Q: What does PBEsol + Boltzmann transport with electron-phonon scattering give for InAg<sub>2</sub>Mg in Fm-3m, cubic (remark: the same calculation in r2SCAN missed its lab check; the lattice has imaginary phonons at 295 K in one or more functionals)?
A: The phonon-limited electrical resistivity at 295 K is 6.33 μΩ cm and the carrier mean free path of the electrons at 295 K, as the ρλ product over the electron-phonon resistivity is 18.7 nm.

Q: What does r2SCAN give for SiO<sub>2</sub> in P3<sub>1</sub>21, trigonal (α-quartz structure, (10-11)[-12-10] shear, all other stress components relaxed) (remark: the indices depend on the axes' setting, which may be turned 180° about c from the usual one)?
A: The shear stress based on instantaneous area at a shear strain γ of 21% is 12.0 GPa, the shear stress based on instantaneous area at a shear strain γ of 24.5% is 14.2 GPa, the shear stress based on instantaneous area at a shear strain γ of 28% is 16.4 GPa, the shear stress based on instantaneous area at a shear strain γ of 31.5% is 18.3 GPa, the shear stress based on instantaneous area at a shear strain γ of 33.2% is 18.9 GPa and the shear stress based on instantaneous area at a shear strain γ of 35% is 19.3 GPa.